formula	symmetry	case	functional	remark	result
Ru3WO8	R-3, no. 148	-	PBE	-	D(E) averaged from about 0.4 eV below to about 0.4 eV above E_F 0.619 states/eV per atom
PbSi3Ge4	P3m1, no. 156	-	PBE	-	D(E) averaged from about 0.4 eV below to about 0.4 eV above E_F 0.150 states/eV per atom
ReMnCa3S7	I4mm, no. 107	-	PBEsol	-	D(E) averaged from about 0.4 eV below to about 0.4 eV above E_F 0.444 states/eV per atom; spin polarization around the Fermi energy 18.06 %; maximum spin magnetic moment on a single atom 3.069 μB
Hf3Si5C4Ge4	Pm	-	PBEsol	-	D(E) averaged from about 0.4 eV below to about 0.4 eV above E_F 0.320 states/eV per atom
TaSiC2	P3m1	P3m1 order with 38% unlike pairs	PBEsol	-	D(E) averaged from about 0.4 eV below to about 0.4 eV above E_F 0.315 states/eV per atom; E − E(P63mc ordering) -43.96 meV per atom
CrTiNbN3	P3m1	-	PBE	-	D(E) averaged from about 0.4 eV below to about 0.4 eV above E_F 0.388 states/eV per atom; spin polarization around the Fermi energy -7.34 %; maximum spin magnetic moment on a single atom 2.613 μB
thallium monotelluride	I4/mcm, no. 140	-	PW91	doubtful	D(E) averaged from about 0.4 eV below to about 0.4 eV above E_F 0.252 states/eV per atom
antiperovskite GaFe3C	-	spins ferromagnetic	PBEsol	-	D(E) averaged from about 0.4 eV below to about 0.4 eV above E_F 0.949 states/eV per atom; spin polarization around the Fermi energy -40.23 %; maximum spin magnetic moment on a single atom 1.090 μB
spinel Ni3O4	-	+3.6% shear strain between [001] and [110]	PBEsol	-	D(E) averaged from about 0.4 eV below to about 0.4 eV above E_F 0.633 states/eV per atom; strain-induced change in total energy 2.445 meV per atom; shear stress 2.385 GPa
TiNiSi4	P2/c	at 10 GPa	PBEsol	-	D(E) averaged from about 0.4 eV below to about 0.4 eV above E_F 0.343 states/eV per atom
W2VNbGe4Si4	Pmmm, no. 47	+4.5% shear strain between [010] and [100]	PBE	-	D(E) averaged from about 0.4 eV below to about 0.4 eV above E_F 0.309 states/eV per atom; strain-induced change in total energy 5.891 meV per atom; shear stress 3.346 GPa
PbC2SiO8	P3m1, no. 156	-	PBEsol	doubtful	D(E) averaged from about 0.4 eV below to about 0.4 eV above E_F 0.548 states/eV per atom
In2AuNi	P2/m, no. 10	-	LDA	-	D(E) averaged from about 0.4 eV below to about 0.4 eV above E_F 0.374 states/eV per atom
Sn2Si5	R3m, no. 160	on the lattice of Ge2Si5	PBE	-	D(E) averaged from about 0.4 eV below to about 0.4 eV above E_F 0.145 states/eV per atom
NbTiO4	I41/a, no. 88	-	LAK	-	D(E) averaged from about 0.4 eV below to about 0.4 eV above E_F 0.567 states/eV per atom
Ti3C2Ge MAX phase	-	-	WC	-	D(E) averaged from about 0.4 eV below to about 0.4 eV above E_F 0.317 states/eV per atom